Simulation summary

r2SCAN run on CrSnTi [I4mm] finished: E_f = -0.04 eV per atom
r2SCAN+rVV10 run on Cl₅CoMo [P4/n] finished: E_f = -1.10 eV per atom
PBE run on SiC [Cmc21] finished: E_f = -0.16 eV per atom [experimental value: SiC (β, cubic, F-43m): formation enthalpy -65.3 kJ/mol (298 K)]
r2SCAN run on B₄N₄Ti₅W₃ [Amm2] finished: E_f = -1.21 eV per atom
r2SCAN+rVV10 run on Br₆PbPt [R3̄] finished: E_f = -0.58 eV per atom
r2SCAN run on Cu₃Ru₂ScZn₄ [P4/mmm] finished: E_f = -0.13 eV per atom
r2SCAN+rVV10 run on Br₆IrRu [P3̄1m] finished: E_f = -0.36 eV per atom
PBE run on thorium oxyselenide [P4/nmm] finished: E_f = -2.91 eV per atom